Li$_2$Pt$_2$Zn$_3$Al in P-4m2 by r2SCAN -> formation energy -0.67 eV/atom
TiNiRhIn in I-4m2 by r2SCAN -> formation energy -0.52 eV/atom
Ac(HSO$_4$)$_3$ in P6$_3$ by r2SCAN -> formation energy -1.74 eV/atom
TlIn2PuCl6 in P21/c by r²SCAN+U -> formation energy -1.59 eV/atom